Computed values

1. CsI4RbSr in I4mm, no. 107: r2SCAN+rVV10 shifted to the HSE06 gap absorption threshold for vertical transitions at α = 1 μm⁻¹ 4.75 eV, calculated optical absorption onset relative to E_g 0.18 eV, absorption threshold for vertical transitions at α = 10 μm⁻¹ 5.43 eV, optical absorption coefficient for vertical transitions at a wavelength of 589 nm 0.00 per μm, ideal PCE at 0.5 μm absorber thickness (direct transitions only) 0.0 %
2. Pd(AsF6)2 in P-1: r2SCAN+rVV10 largest sphere-integrated spin magnetic moment 1.47 μ_B
3. AgBi2S3Te in R-3m, no. 166: r2SCAN+rVV10 Im ε_inter at ħω = 3 eV 16, Im ε_inter at ħω = 5 eV 9.7
4. CoO4S in I-4, no. 82: r2SCAN+U magnetic moment 0.00 μ_B/atom
5. AuCaGa3 in I4mm, no. 107: DFT (r2SCAN) maximum ρλ over the transport axes 13.5 ×10⁻¹⁶ Ω m²
6. ferrobustamite (Ca5FeO18Si6): r2SCAN+U shifted to the HSE06 gap absorption threshold for vertical transitions at α = 1 μm⁻¹ 6.16 eV, calculated optical absorption onset relative to E_g 2.13 eV, absorption threshold for vertical transitions at α = 10 μm⁻¹ 7.22 eV, optical absorption coefficient for vertical transitions at a wavelength of 589 nm 0.00 per μm, ideal PCE at 0.5 μm absorber thickness (direct transitions only) 0.0 %
7. V3Ag in Cmmm: DFT (r2SCAN) ⟨V_Bader⟩(V) 13.2 Å³, ⟨V_Bader⟩(Ag) 17.8 Å³
8. NbPt9Zr2 in P4/mmm, no. 123: DFT (r2SCAN) zirconium 4d density of states at the Fermi energy per eV per zirconium atom 0.44, niobium 4d density of states at the Fermi energy per eV per niobium atom 2.24, platinum 5d density of states at the Fermi energy per eV per platinum atom 0.18